Compound	System	Theory	Restoring force on the oxygen atom at t = 4.51 fs [eV/Å]	Restoring force on the oxygen atom at t = 9.29 fs [eV/Å]	Restoring force on the oxygen atom at t = 13.69 fs [eV/Å]	Restoring force on the oxygen atom at t = 19.94 fs [eV/Å]	Restoring force on the oxygen atom at t = 27.4 fs [eV/Å]	Restoring force on the oxygen atom at t = 34.73 fs [eV/Å]
fluorinated monoclinic HfO2(001), with 7.6 bridging F per nm²	recoil ejection of O from the surface, kick along the outward normal to the O atom, which has 3 O-Hf bonds to the surface and lies 1.71 Å below the highest atom, 1.06 nm² cell at 0 K, one trajectory after a recoil of 12.16 eV	r2SCAN molecular dynamics	2.67	4.03	5.29	2.74	2.60	2.17